Simulation summary

When a neutral vacant oxygen site in rhombohedral BaNb$_2$V$_2$O$_{11}$ in R$\bar{3}$m (O-rich chemical potential, lattice site 6c, frac. coords. [0, 0, 0.34]) is calculated with r2SCAN, the defect formation energy is 4.61 eV.
When a neutral vacant germanium site in rhombohedral Ca$_{10}$Al$_6$Ge$_9$ in R$\bar{3}$m (Wyckoff site 18h, x = 0.11, y = 0.89, z = 0.4, germanium-rich growth) is calculated with r2SCAN, the defect formation energy is 2.17 eV.